Formula; Case; Functional; Remark; Molecular adsorption energy (negative if bound) [eV]
hydroxylated m-ZrO2(-111), bridging OH coverage 4.5 nm⁻²; "MoO2Cl2 adsorbed on a full inhibitor layer of acetic acid (bound by AcOH + OH* → C2H3O2* + H2O; 4.5 per nm²), less one molecule per cell,, surface cell area 1.33 nm²"; HSE06-D3(BJ)//r²SCAN+rVV10; "not checked against measurements; includes a rearrangement of the surface"; -2.14
Ru(0001) (clean surface); "HfCl4 adsorbed on a full inhibitor layer of 1,2,4-triazole (bound by triazole → C2H3N3*; 3.8 per nm²), less one molecule per cell,, surface cell area 1.57 nm²"; optB88-vdW//r²SCAN+rVV10; not checked against measurements; -2.33
Co(0001) (clean surface); aniline adsorbed, surface cell area 0.84 nm²; RPBE//r²SCAN+rVV10; not checked against measurements; 0.24
Cu(111) (clean surface); "bis(ethylcyclopentadienyl)ruthenium adsorbed on a full inhibitor layer of 1,3-dimethylimidazol-2-ylidene (bound by IMe → C5H7N2* + ½ H2; 3.4 per nm²), less one molecule per cell,, surface cell area 1.48 nm²"; rev-vdW-DF2//r²SCAN+rVV10; not checked against measurements; -0.73
amorphous Si3N4 with 4.3 NH2 and 4.3 NH per nm²; "tetrakis(dimethylamido)hafnium adsorbed on a full inhibitor layer of HCOOH (bound by HCOOH + NH2* → CHO2* + NH3; 4.3 per nm²), 1.16 nm² cell"; HSE06-D3(BJ)//r²SCAN+rVV10; "not checked against measurements; one patch of a glass that a learned potential made; the slab has a lower form"; -1.01
amorphous Al2O3 with 7.2 OH per nm²; "MoO2Cl2 adsorbed on a full inhibitor layer of methanethiol (bound by MeSH + OH* → CH3S* + H2O; 4.5 per nm²), 1.11 nm² cell"; HSE06-D3(BJ)//r²SCAN+rVV10; "not checked against measurements; includes a rearrangement of the surface; one patch of a glass that a learned potential made; the slab has a lower form"; -1.40
methylated amorphous SiO2 as a model for SiOCH, with 2.8 Si–CH3 nm⁻² and 1.4 OH nm⁻²; p-toluidine adsorbed, surface cell area 1.45 nm²; rev-vdW-DF2//r²SCAN+rVV10; "not checked against measurements; one patch of a glass that a learned potential made; the slab may have a lower form"; -1.00
2×1-reconstructed Ge(100) with both atoms of each dimer terminated by one H apiece; PH3 adsorbed, surface cell area 1.28 nm²; HSE06-D3(BJ)//r²SCAN+rVV10; not checked against measurements; -0.33
a-Ta2O5 with an OH site density of 4.7 sites/nm²; "MoO2Cl2 adsorbed on a full inhibitor layer of butanethiol (bound by BuSH + OH* → C4H9S* + H2O; 3.1 per nm²), less one molecule per cell,, surface cell area 1.27 nm²"; rev-vdW-DF2//r²SCAN+rVV10; "not checked against measurements; one patch of a glass that a learned potential made; the slab has a lower form"; -0.72
bare W(110); "HfCl4 adsorbed on a full inhibitor layer of C6H6 (bound by C6H6 → C6H5* + ½ H2; 2.7 per nm²), less one molecule per cell,, 1.48 nm² cell"; r²SCAN+rVV10; not checked against measurements; -2.81
clean TiN (100) facet; "tricarbonyl(1,3-cyclohexadiene)ruthenium adsorbed on a full inhibitor layer of pyridine (bound by pyridine → C5H4N* + ½ H2; 4.5 per nm²), surface cell area 1.78 nm²"; rev-vdW-DF2//r²SCAN+rVV10; "not checked against measurements; its electronic state is in doubt"; -0.46
bare Mo(110); "tetrakis(dimethylamido)hafnium adsorbed on a full inhibitor layer of aniline (bound by aniline → C6H6N* + ½ H2; 2.6 per nm²), less one molecule per cell,, 1.54 nm² cell"; rev-vdW-DF2//r²SCAN+rVV10; not checked against measurements; -0.87
a-HfO2 with an OH site density of 6.7 sites/nm²; "tetrakis(dimethylamido)hafnium adsorbed on a full inhibitor layer of iodoethane (bound by EtI → C2H5* + I*; 1.7 per nm²), less one molecule per cell,, surface cell area 1.19 nm²"; ωB97M-V//r²SCAN+rVV10; "not checked against measurements; includes a rearrangement of the surface; one patch of a glass that a learned potential made"; -1.74
Cu2O(100) with 5.6×10¹⁴ cm⁻² bridging OH (copper native oxide model); "MoCl5 adsorbed on a full inhibitor layer of butylphosphonic acid (bound by BuPO3H2 + OH* → PC4H10O3* + H2O; 5.6 per nm²), surface cell area 1.43 nm²"; HSE06-D3(BJ)//r²SCAN+rVV10; "not checked against measurements; its electronic state is in doubt; the adsorbed precursor is ionized, so this holds only at about one per cell"; -0.57
clean C54-TiSi2(001) surface; tricarbonyl(1,3-cyclohexadiene)ruthenium adsorbed, surface cell area 1.57 nm²; rev-vdW-DF2//r²SCAN+rVV10; "not checked against measurements; includes a rearrangement of the surface; the adsorbed molecule has a nearly broken bond; the slab has a lower form"; -2.98
a-TiO2 with an OH site density of 4.1 sites/nm²; "MoO2Cl2 adsorbed on a full inhibitor layer of trimethoxy(propyl)silane (bound by Si(nPr)(OMe)3 + H* → SiC5H13O2* + CH4O; 2.0 per nm²), surface cell area 1.46 nm²"; HSE06-D3(BJ)//r²SCAN+rVV10; "not checked against measurements; one patch of a glass that a learned potential made"; -1.60
native oxide of molybdenum, modeled as amorphous MoO3 with 4.1 OH per nm²; MoO2Cl2 adsorbed, surface cell area 1.46 nm²; ωB97M-V//r²SCAN+rVV10; "not checked against measurements; one patch of a glass that a learned potential made"; -0.69
native-oxide model for ruthenium consisting of a disordered RuO2 layer on Ru(0001) with 3.8 OH per square nanometre; "tetrakis(dimethylamido)hafnium adsorbed on a full inhibitor layer of aniline (bound by aniline + OH* → C6H6N* + H2O; 3.8 per nm²), less one molecule per cell,, surface cell area 1.57 nm²"; rev-vdW-DF2//r²SCAN+rVV10; "not checked against measurements; its electronic state is in doubt; one patch of a glass that a learned potential made"; -0.82